Formula & System & Theory & Remark & Segregation energy from a substitutional site in bulk WSi2 (negative if bound) [eV] \\
\hline
Mo_Si at the (112)[1-10] symmetric tilt grain boundary in C11b WSi$_{2}$ & solute at the Si site with the most free volume, 1 atom per 0.82 nm² & r2SCAN & not checked against measurements & -1.21 \\